Computed values

rVV10 run on O4Sn3Zn in P4mm finished: volume per atom = 18.1 Å³ per atom
MACE-MPA-0 (machine-learned potential) run on AlGaPSb in P3m1, sheared by +2.25% between the [1-100] and [0001] axes (remark: without LO-TO splitting) finished: highest Γ-point phonon frequency = 407 1/cm
DFT-LDA run on AlBN2 in Pmc21, +3% axial strain along [100] at fixed cross-section finished: strain energy = 10.78 meV per atom, uniaxial stress (tension positive) = 14.19 GPa
DFT (PBEsol) run on Al2NiRh in P4/mmm finished: ρ × λ (directional average) = 11.19 10⁻¹⁶ Ω m², ρλ perpendicular to the c-axis = 11.81 10⁻¹⁶ Ω m², ρ × λ parallel to the c axis = 10.12 10⁻¹⁶ Ω m², Poisson's ratio (Hill) = 0.304, longitudinal sound speed in the polycrystalline material = 6.521 km s⁻¹, aggregate shear-wave velocity VS = 3.460 km s⁻¹
DFT (PBEsol) run on NbSTe, sheet (remark: doubtful) finished: density of electronic states g(E) within roughly 0.2 eV on either side of the Fermi level = 1.128 states/eV per atom
DFT (PBEsol) run on Sc2In2AlN5 in R3m, -0.75% uniaxial strain along [0001] finished: average lateral strain = 0.150 %
r2SCAN meta-GGA run on KNaO in F-43m finished: calculated minimum direct band gap = 2.574 eV
r²SCAN+rVV10 run on ClOV, two-dimensional structure finished: magnetization M = 0.67 μB/atom